First-principles data

Within LDA, rutile TiO$_2$ with 2 Ti replaced by La and 1 oxygen vacancy in a supercell of 8 formula units (lowest-energy configuration found, (001) film under 0% biaxial strain, space group P1, ideal rutile axes with a ≤ b) (remark: the same calculation in r2SCAN+rVV10 missed its lab check; the rutile cell is partly reconstructed; r2SCAN+rVV10 missed a lab check of how strain shifts anatase's soft mode; undoped rutile TiO2 comes out much too soft) is found to have a soft-mode frequency along a of 180 cm-1, a soft-mode frequency along b of 227 cm-1, a soft-mode frequency along c of 355 cm-1, a soft-mode share of the ionic permittivity along a of 0.14, a soft-mode share of the ionic permittivity along b of 0.14 and a soft-mode share of the ionic permittivity along c of 0.13.
Within rev-vdW-DF2, the reaction RhH(CO)4(g) + 4 O3(g) → Rh(s) + 4 CO2(g) + 1/2 H2(g) + 4 O2(g) (remark: this method missed its lab check, putting depositions too far uphill) is found to have an electronic reaction energy of -15.74 eV, a reaction free energy with each gas at 1 bar (200 °C) of -17.49 eV, a reaction free energy with each gas at 1 bar (300 °C) of -17.88 eV and a reaction free energy with each gas at 1 bar (400 °C) of -18.25 eV.
Within r2SCAN+rVV10, atomic N adsorbed on W(110), with half a layer of O in threefold hollows (2×1) (areal density of adsorbates: 0.88 nm⁻²) (remark: a bond of the surface opens) is found to have a shortest bond from adsorbate N to surface W of 1.95 Å.
an O vacancy in amorphous InGaZnO4 of low density (5.24 g/cm³) (168-atom sample no. 3) was studied in HSE06 + transition-state theory with r2SCAN prefactors (remark: a learned potential made the glass; not checked against measurements; corrected for the glass's own relaxation), where its log10 of the defect's diffusivity in cm²/s (charge +2, at 100 °C) equals -24.1, its log10 of the defect's diffusivity in cm²/s (charge +2, at 200 °C) equals -18.8, its log10 of the defect's diffusivity in cm²/s (charge +2, at 300 °C) equals -15.3 and its log10 of the defect's diffusivity in cm²/s (charge +2, at 400 °C) equals -13.0.
Within rev-vdW-DF2, PF$_3$* ⟶ PF$_2$* + F* at the Si-terminated (011) facet of IrSi (lattice constants b < a < c) is found to have a P-F distance in the transition state (breaking bond) of 1.75 Å, a magnitude of the transition state's imaginary frequency (rigid slab) of 87 cm-1, a net Bader charge on the adsorbate in the transition state of -0.21 e and a zero-point correction to the forward barrier of -0.03 eV.
Within PBEsol at r2SCAN's lattice, an interstitial hydrogen atom paired with calcium on the gallium site in beta-Ga$_2$O$_3$ (No. 12) (charge 0, at a 6-fold site of Ga, C1 symmetry, local vibrational mode: the 3rd highest of 3, a bend or wag of H across its bond to O) is found to have a harmonic wavenumber (80-site cell, one k-point) of 997 cm-1.
gaseous TaF2(OH) (name: difluoro(hydroxo)tantalum) was studied in r2SCAN-D4//ωB97X-D3(BJ) (remark: not checked against measurements), where its vertical ionization energy equals 7.37 eV, its adiabatic ionization energy equals 7.27 eV, its adiabatic electron affinity equals 0.57 eV and its anion vertical detachment energy equals 0.92 eV.
Within transition-state theory on ωB97M-V//r2SCAN+rVV10, the reaction O-[C4H12NSi]* + HfCl4 → O-HfCl3* + [C4H12NSi]Cl* at a full inhibitor layer of (dimethylamino)trimethylsilane (bound by SiMe3(NMe2) → SiC4H12N* + CH3*; 0.9 per nm²) on bare amorphous Al2O3 (1.11 nm² cell, gas at 10 Pa) (remark: not checked against measurements; from a constrained structure, not a true saddle; one patch of a glass that a learned potential made; the product can fall back, so it assumes a further step that takes 1 s; with estimated vibrations) is found to have a log10 of the net rate per site in s⁻¹, ignoring competing reactions (150 °C) of -16.9, a log10 of the net rate per site in s⁻¹, ignoring competing reactions (250 °C) of -11.2 and a log10 of the net rate per site in s⁻¹, ignoring competing reactions (350 °C) of -8.6.
Within HSE06, self-trapped holes (a peroxide at charge +2) in amorphous In2O3 (on atoms within a few Å of an O site at the top of the valence band, originally bonded to In at 2.03 Å, In at 2.07 Å, In at 2.07 Å) (remark: a learned potential made the glass; not checked against measurements, and a related check on crystals missed; a single hole may be bound too weakly; one site in one model) is found to have an effective correlation energy U of -0.90 eV.
Within HSE06, an interstitial sodium atom in ordered inverse spinel Zn$_2$SnO$_4$ (No. 91) is found to have a distance from the Na atom to its nearest neighbour, O (charge +1) of 2.11 Å.
An ordered monolayer of the amine C18H39N (R-NH2 → RNH2*, R = octadecyl) on bare monoclinic WO3(001) (3.69 molecules per nm², 2 per cell) was studied in rev-vdW-DF2 (remark: not checked against measurements), where its reaction energy per molecule (from the uncoated surface and the gas, negative if favourable) equals -2.98 eV and its reaction energy per area (from the uncoated surface and the gas, negative if favourable) equals -11.0 eV/nm².
Within transition-state theory on r2SCAN+rVV10, the reaction [C2H5O]* + Mo(NtBu)2(NMe2)2 → NMe2* + [C2H5O]Mo(NtBu)2(NMe2) (Mo(NtBu)2(NMe2)2 = bis(tert-butylimido)bis(dimethylamido)molybdenum) at a full inhibitor layer of ethanol (bound by EtOH → C2H5O* + ½ H2; 6.7 per nm²), less one molecule per cell, on clean TiN(100) (1.78 nm² slab cell, gas phase at 10 Pa) (remark: not checked against measurements; from a constrained structure, not a true saddle; with estimated vibrations) is found to have a log10 of the prefactor of the reaction from the adsorbed state in s⁻¹ (250 °C) of 8.6 and a log10 of the rate constant of the reaction from the adsorbed state in s⁻¹ (250 °C) of -15.7.
Within RPBE on rescaled r2SCAN geometries, a single C atom inserted into amorphous Ta$_4$N$_5$ (in one cell, at the most stable site, with nearby atoms Ta 1.98, Ta 2.03, Ta 2.24, Ta 2.28, Ta 2.33 Å away, without zero-point energy) (remark: not checked against measurements; a learned potential made the glass) is found to have a solution energy at the most stable site (per atom, from diamond) of -0.15 eV.
the surface reaction SiClF_ads → SiCl_ads + F_ads on C54-type TiSi$_2$(131) terminated by both Si and Ti atoms (axis convention a < b < c) was studied in r2SCAN+rVV10//rev-vdW-DF2 (remark: the same calculation in rev-vdW-DF2 missed its lab check), where its activation barrier from the adsorbed reactant equals 0.24 eV.
the gas-phase ion-pair formation e⁻ + NHtBu → NtBu⁺ (rearranged) + H⁻ + e⁻ (parent molecule: tert-butylaminyl radical) was studied in PBE0-D3(BJ)//ωB97X-D3(BJ) (remark: not checked against measurements), where its thermochemical threshold energy at 0 K equals 8.90 eV.
Within PBE0-D3(BJ)//ωB97X-D3(BJ), the gas-phase dissociative electron attachment e⁻ + Hf(MeCp)2 → Hf(MeCp)⁻ + MeCp (remark: not checked against measurements; a ground state's spin is unsure) is found to have a thermochemical threshold energy at 0 K of 4.10 eV.
Within r2SCAN-D4//ωB97X-D3(BJ), the gas-phase ligand exchange Nb((CH3)3CN)(N(CH3)2)3 + BH3 → NbH((CH3)3CN)(N(CH3)2)2 + BH2N(CH3)2 (remark: not checked against measurements) is found to have a reaction enthalpy at 298 K of -79.3 kJ/mol.
SrZrO$_3$ crystallized in a perovskite lattice (P21/m film in (001) orientation, strained -3% along both in-plane directions, a ≤ b in the pseudocubic basis) was studied in LDA (remark: not checked against measurements), where its lattice constant a equals 3.933 Å, its lattice constant b equals 3.933 Å, its lattice constant c equals 4.157 Å, its volume per formula unit equals 64.32 Å³, its mean bond angle at the anions that join octahedra equals 153.0 degrees and its largest deviation of a cell angle from 90° equals 0.2 degrees.
an O vacancy in amorphous In-Zn oxide (In:Zn = 1:5) (mean over samples, Fermi level at the conduction band minimum, against ½O2) was studied in DD-PBE0 (remark: a learned potential made the glass; not checked against measurements), where its formation energy at the most stable site (charge +2) equals 2.45 eV and its formation energy at the most stable site (charge 0) equals 2.49 eV.
Within r²SCAN, Y- and F-doped o-Hf$_{0.5}$Zr$_{0.5}$O$_2$ (Pca2₁), Y on 6.25% of cation sites and F on 3.12% of anion sites (fully relaxed at zero stress, one Hf$_{15}$Zr$_{15}$Y$_2$O$_{62}$F$_2$ special quasirandom structure, uniform switching path that exchanges the polar and spacer layers) (remark: not checked against measurements) is found to have a switching barrier of 70.9 meV per formula unit, an energy of the reversed state relative to the start, with the dopants left in place of 35.1 meV per formula unit and a spontaneous polarization (half the charge switched along c) of 49.0 μC/cm².
Within B3LYP-D4/C-PCM, the second transition state in the aqueous oxidation of the Si-Si bond of Si(SiH3)(OH)2-SiH3 (a cluster model of silicon) by peracetic acid (3 further explicit waters, etchant at 1 mol/L, multistep oxidation; at this point: 2 Si-O bonds form, Si-Si breaks and O-O breaks) is found to have a Si-Si distance (bond to the leaving group) of 2.440 Å, a magnitude of the imaginary frequency of 472 cm-1, a Si-O distance (forming bond) of 2.969 Å and an angle between the forming bond and the bond to the leaving group of 96 degrees.
Within ωB97M-V//r2SCAN+rVV10, atomic O adsorbed on α-cristobalite SiO2(101) with 4.9 Si-H per nm² (coverage 0.61 per nm², reacted: OH (with H from the surface, on Si)) (remark: not checked against measurements; other products may be lower) is found to have a reactive adsorption energy from the gas (negative if exothermic) of -6.40 eV.
Off-center O on Os's site in Os2Al3 (I4/mmm) was studied in RPBE + defect scattering theory (remark: not checked against measurements; spin-orbit coupling would change it), where its residual resistivity in the dilute limit (averaged over directions) equals 49.0 μΩ cm per at.%.
Within HISS, O vacancy in the vicinity of the a-In$_3$GaZn$_2$O$_8$/a-Al$_2$O$_3$ interface (6.6 Å into the amorphous In3GaZn2O8 from interface 2, total charge +1, reaction: H in the O vacancy → the vacancy + H on a nearby anion) (remark: one path at one site in one model; not checked against measurements) is found to have a forward barrier of 1.21 eV.